Calculated properties

When CoNb2(P2O7)3 (space group P21/c) is calculated with PET-OMat corrected by r²SCAN+U, by heating in classical dynamics, the temperature of its mean structure's first change of symmetry in dynamics under a potential corrected by DFT is 262 K.